With PBEsol, we obtain for HfTiZr2Co2Si4 (C222) (remark: doubtful: it relaxed to a cell whose proportions differ from the given one's by over 8%) a bulk modulus of 154 GPa.
Calculations on a neutral Hg-on-Zn antisite (Hg_Zn) (site 1 of 5) in HgZn5Se6 (P1) (24-atom supercell, elemental reference states) with PBEsol yield a defect formation enthalpy ΔHf of 1.03 eV.
Calculations on a neutral Pt-on-S antisite in La6PtSe3S2 (P-1) (36-atom cell) with r2SCAN yield an electronic density of states near the Fermi level (within about 0.4 eV) of 0.636 states/eV per atom.
Calculations on Mg2Zn3S4Te(11-20) (R3m) (d_slab = 3.9 Å) with N12 (remark: doubtful: it includes the strain energy of another functional's geometry) yield a surface energy of 0.17 J m⁻².
Calculations on a Tl-on-In substitution (Tl_In) (site 2 of 3) in Pt3In2 (P63/mmc) (substitution level 1/16) with SOGGA (remark: doubtful) yield an electronic density of states near the Fermi level (within about 0.4 eV) of 0.227 states/eV per atom.
Calculations on the (11-20) surface of U2SbN2 (P-3m1) (3.8 Å film) with HSE06 yield a magnetic moment of 0.60 μB/atom.
With r2SCAN+SOC, we obtain for Sc3GeN(100) (P4/mbm) (d_slab = 12.2 Å) (remark: doubtful: it includes the strain energy of another functional's geometry) a surface energy of 1.41 J m⁻².
With BEEF-vdW, we obtain for the (10-11) surface of Ti6NO (P-31c) (8.0 Å film) an electronic density of states near the Fermi level (within about 0.2 eV) of 1.042 states/eV per atom.